First-principles data

When ZrCp2Cl2 adsorbed on α-cristobalite SiO2(101) with 4.9 single silanols per nm² (coverage 0.61 per nm², intact) is calculated with r2SCAN+rVV10 (remark: this method missed its lab check), the adsorption energy (negative if bound) is -0.93 eV.